r2SCAN run on C [Fd-3m, cubic], complex of substitutional S and substitutional S, defect charge of -2 (remark: such values missed their lab check; one k-point can split like atoms by about 0.3 eV) finished: average initial-state C 1s core-level shift (CLS, binding-energy scale) from pristine bulk for 2 atoms in the shell 2.8 Å from the defect center, lower in value of the shell's 2 environments = -2.60 eV, initial-state C 1s core-level shift (CLS, binding-energy scale) from pristine bulk for one atom in the shell 2.8 Å from the defect center, higher in value of the shell's 2 site classes = -1.58 eV, C 1s XPS binding energy shift from the pristine host (initial-state approximation, one atom 3.2 Å away from the defect center) = -1.38 eV, C 1s XPS binding energy shift from the pristine host (initial-state approximation, one atom 3.3 Å away from the defect center) = -2.08 eV, C 1s XPS binding energy shift from the pristine host (initial-state approximation, one atom 4.3 Å away from the defect center) = -4.02 eV
ωB97M-V on a saddle from the learned potential OrbMol-v2 run on the gas-phase insertion Ti(CH3)Cl3 + SiCl2 → Ti(SiCl3)(CH3)Cl2 (remark: not checked against measurements; DFT didn't confirm this saddle) finished: E_el(TS) − ΣE_el(isolated reactants) for the singlet path = -14.4 kJ/mol
harmonic transition-state theory on rev-vdW-DF2 run on elementary step HCOOH* + Cl* ⟶ HCOO* + HCl* on Cl-precovered Rh(211) at 5.6 Cl per nm², slab area 1.07 × 10⁻¹⁴ cm² per cell (remark: this method missed its lab check on clean surfaces' barriers; the saddle has no imaginary mode on a rigid slab) finished: 200 °C forward rate constant per site at unit coverages, log10(k/s⁻¹) = 6.8, 300 °C forward rate constant per site at unit coverages, log10(k/s⁻¹) = 7.6, 400 °C forward rate constant per site at unit coverages, log10(k/s⁻¹) = 8.2, log10 of the site-normalized backward rate constant in s⁻¹ at unit coverages, 300 °C = 10.6
r2SCAN+rVV10 run on initially bare monoclinic WO3(001), after adsorbing 1.8 HCl per nm², 1.08 nm² cell finished: VBM of the upper half of the slab vs. vacuum = -7.75 eV, conduction band edge of the slab's upper half on the absolute (vacuum) scale = -6.37 eV
PBEsol on HSE06 geometries run on wurtzite OZn [P63mc, hexagonal], complex of S replacing O and Cu replacing Zn, charge +2, spin 1/2, about C1 symmetry, nucleus: Cu with 2 O at 1.82 Å, 1 S at 2.18 Å and 2 Zn at 2.59 to 2.72 Å, part of the defect and with the most spin finished: spin-up minus spin-down electron count in the atom's Voronoi cell = 0.373 electrons
LC-ωPBE-D3(BJ)/SMD//B3LYP-D4 run on aqueous reaction of water with the InN model cluster InF2(H2O)-NHIn(OH)2(H2O) that breaks the In–N bond, +3 explicit H2O, pure H2O, hydrolysis (remark: this method missed its lab check; the metal has fewer neighbors than in many solids, so may react far more easily than its film; the metal may hold too few waters; ωB97M-V's barriers on metals are below measured ones; forms with a further bridge, which can be much lower, were left out) finished: Δ‡G at 25 °C (greatest increase from the reactants or any preceding local minimum) = 69.6 kJ/mol, log10 of the per-bond transition state theory rate in s⁻¹ at 25 °C in pure H2O = 0.6
HSE06 run on corundum (Al2O3), Fe interstitial defect, charge-state-specific ground-state geometry (remark: the supercell may bias an open shell's anisotropy; not checked against measurements) finished: formation energy shift per percent of tensile biaxial (001) strain, q = +3, at E_F = E_V = 85 meV/%, strain sensitivity of the charged-state formation energy at the VBM, q = +3, uniaxial tensile stress along [100], signed per unit tensile strain = 30 meV/%
LC-ωPBE run on a Ge dangling bond (backed by two Ge and one O) near the interface of GeO2 on Ge(001), 0.9 Å into the Ge from interface 1, total charge 0, reaction: Ge• + HF → Ge-F + H (remark: one path at one site in one model; a route with other bond changes is lower; the path isn't fully converged; more than one step, with one saddle converged; not checked against measurements) finished: activation barrier in the forward direction = 1.60 eV